Calculated properties

crystal	symmetry	system	theory	remark	result
AgAuS₂	C2/m	+2% uniaxial strain along [100], other dimensions held	rVV10	-	lowest optical phonon at the zone centre (negative if imaginary) 47.99 cm⁻¹
SrAg2PbGe	C2	-	DFT-r2SCAN	-	density of states within about 0.4 eV of the Fermi level 0.295 states/eV per atom
CaZn₄SeTe₄	Imm2	-	DFT-PBEsol	-	hole mass (harmonic mean over directions) 0.610 m_e
RbNaH2	Amm2	-	DFT-r2SCAN	-	energy of formation -0.18 eV/atom
ZrSn₆	Fm3̄m	on the lattice of ZrIn6	rSCAN	doubtful: the k-mesh, or the interpolation on it, may be too coarse	density of states within about 0.2 eV of the Fermi level 0.626 states/eV per atom
ordered HgS₀.₅Se₀.₅	R3m	-	DFT (LDA)	-	volume 26.4 Å³/atom
CeSnO4	P4/mmm	-	RPA@r²SCAN	-	energy of mixing from CeO2 and SnO2 in the Fm-3m structure 142.3 meV/atom
ordered HgS₀.₂Se₀.₂Te₀.₆	Cm	-	MS-PBEl	-	theoretical band gap 0.00 eV
Tl₄H₃F	I4/mmm	-	DFT-HSE06	-	theoretical band gap 0.00 eV
Na2LaAgI6	P-3m1	-	DFT-PBEsol	-	energy of formation -1.20 eV/atom
ordered Ba₀.₇₅Sr₀.₂₅GaSi	P6̄m2	-	DFT-PBEsol	-	volume 25.2 Å³/atom
Sc₂PBi	P6₃/mmc	at 1.5 GPa	DFT-PBEsol	without LO-TO splitting	top optical phonon 348 cm-1
BaAlAgGe₂	I4̄m2	-	DFT-PBEsol	-	energy of formation -0.40 eV/atom
CaAg₄Sb₂	R3̄m	-	MACE-MPA-0 (machine-learned potential)	without LO-TO splitting	top optical phonon 144 cm-1
Ti₂Ru₃Al	P4/mmm	-	DFT-r2SCAN	-	density of states within about 0.2 eV of the Fermi level 0.409 states/eV per atom; Drude plasma energy (mean over directions) 4.959 eV; Drude plasma energy (in the basal plane) 5.037 eV; Drude plasma energy (along c) 4.799 eV; resistivity times mean free path, ρλ (mean over directions) 12.46 10⁻¹⁶ Ω m²; resistivity times mean free path, ρλ (in the basal plane) 14.16 10⁻¹⁶ Ω m²
NaBrF₂	P6₃/mmc	-1.5% uniaxial strain along [0001], other dimensions held	DFT-r2SCAN	-	theoretical band gap 2.02 eV